Calculated properties

Q: What does PET-OMat-S (machine-learned potential) give for P substituting for Te in PtSeTe (space group P3m1) (1 in 9)?
A: The ΔE_sub is 0.42 eV.

Task: estimate the GGA-PBEsol result for a thin (010)-oriented layer of LaYO3 (approximately 8 Å thick, indexed in the unit cell of the ordered structure).
Answer: unit cell dimension a 5.858 Å, lattice parameter b 6.618 Å, average nearest-neighbor distance 2.212 Å and vertical height h between the lowest and highest atoms 6.055 Å

Task: estimate the GGA-PBE result for Al4SbAs2P (space group P-42m).
Answer: hole effective mass (harmonic mean over directions) 0.220 m₀, arithmetic mean of the Voigt and Reuss shear moduli 37.85 GPa, E_VRH 95.07 GPa, highest zone-center phonon frequency of the computed cell 383.1 cm-1 and ΔE_mix vs. P-43m Al4Sb3P and P-43m Al4As3P 22.10 meV per atom

Task: estimate the SCAN result for a freestanding sheet of TaWS4.
Answer: density of states within about 0.4 eV of the Fermi energy 0.377 states/eV per atom

Q: What does PET-OMat-S (machine-learned potential) give for Ni3Sn(100) surface (space group Pmmn) (6.3 Å thick layer)?
A: The specific surface energy is 1.39 J/m^2.

Task: estimate the r²SCAN result for Ti3AlN4 (space group P-43m).
Answer: density of states within about 0.4 eV of the Fermi energy 0.460 states/eV per atom

Q: What does GGA-PBEsol give for Ba2TaSnO6 (space group Fm-3m)?
A: The density of states within about 0.4 eV of the Fermi energy is 0.172 states/eV per atom.

Q: What does r²SCAN give for a neutral O interstitial in SnSiO4 (space group C2221) (24-atom cell)?
A: The calculated widest DOS gap near the Fermi level EF is 3.117 eV and the calculated HOMO-LUMO gap is 3.117 eV.

Task: estimate the LDA result for the Fe_Mo defect (next to 6 Te) in Mo2SeTe3 (space group P3m1) (biaxial ε∥ = -2.25% on (0001), doping level 1/8).
Answer: calculated HOMO-LUMO gap 0.000 eV

Task: estimate the revPBE result for TiCoCu2 (space group Pmmm).
Answer: density of states within about 0.2 eV of the Fermi energy 0.609 states/eV per atom, mean carrier speed at the Fermi energy 3.227 10⁵ m/s, spin polarization P close to the Fermi level -18.25 % and largest local spin magnetic moment μ_spin 0.652 Bohr magnetons

Task: estimate the PBE0@PBE result for the (11-20) surface of Zn3SSeTe (space group P3m1) (8.2 Å film).
Answer: conduction band minimum below the vacuum level 3.17 eV

Task: estimate the PBE+D3 result for GaB2As3(100) surface (space group Imm2) (5.4 Å thick layer) (remark: doubtful: it includes the strain energy of another functional's geometry).
Answer: specific surface energy 1.12 J/m^2

Task: estimate the r²SCAN result for the (11-20) surface of GaAlNAs (space group P3m1) (3.6 Å film).
Answer: calculated smallest valence-to-conduction band gap at the same k-point 2.618 eV

Task: estimate the r²SCAN result for Cl substituting for S (site 2 of 3) in 6H-ZnS (space group P63mc) (16.7% Cl) (remark: doubtful).
Answer: total magnetization of the cell 0.225 Bohr magnetons and largest local spin magnetic moment μ_spin 0.045 Bohr magnetons

Q: What does GGA-PBE give for the (11-20) surface of In2AlP2As (space group P3m1) (6.2 Å film)?
A: The VBM depth below vacuum is 5.32 eV.

Q: What does LDA give for a sheet of 1T-SnSe2 (space group P-3m1) (4 layers)?
A: The CBM effective mass is 0.34 m₀.

Task: estimate the GGA-PBEsol result for the Lu_Sr defect in SrCu4As2 (space group R-3m) (1 of 4 replaced).
Answer: density of states within about 0.4 eV of the Fermi energy 0.221 states/eV per atom

Task: estimate the r2SCAN+rVV10 result for a neutral Pd-on-Zn antisite (next to 8 Cd, 2 Pt and 2 Zn) in PdPtCd4Zn2 (space group Pmm2) (32-atom cell).
Answer: density of states within about 0.4 eV of the Fermi energy 0.325 states/eV per atom

Q: What does GGA-PBEsol give for the v_Al^{0} defect (site 4 of 4) in InAl4Sb5 (space group P1) (30 atoms/cell)?
A: The mean outward displacement of first-shell atoms from the defect site is -0.504 Å and the maximum displacement of a host atom from its unrelaxed position is 2.030 Å.

Task: estimate the r²SCAN result for a neutral Ag-on-Li antisite (next to 8 Li) in Li3Ag (space group Fm-3m) (32-atom cell).
Answer: mean outward displacement of first-shell atoms from the defect site -0.053 Å and maximum displacement of a host atom from its unrelaxed position 0.053 Å

In experiments on the (110) surface of GaAs (F-43m), the electron affinity is 4.07 eV (single crystal, (110) face, photoelectric threshold minus gap).
Task: estimate the GGA-PBE result for zinc-blende GaAs(110) surface (space group F-43m) (16.3 Å thick layer).
Answer: conduction band minimum below the vacuum level 4.17 eV

Q: What does MACE-MPA-0+D3(BJ) (machine-learned potential) give for the v_Mg^{0} defect in MgZnO2 (space group P3m1) (biaxially strained by -1% in the (0001) plane, supercell of 36 atoms, pure-element chemical potentials)?
A: The defect formation enthalpy ΔHf is 7.04 eV.

Q: What does PET-OMAD-S+D3(BJ) (machine-learned potential) give for a freestanding sheet of W2S3Se (space group Pmn21) (3 monolayers)?
A: The energy of cleavage is 0.98 J/m^2.

Task: estimate the TPSS result for Al2NP(11-20) surface (space group R3m) (6.9 Å thick layer) (remark: doubtful: it includes the strain energy of another functional's geometry).
Answer: specific surface energy 0.47 J/m^2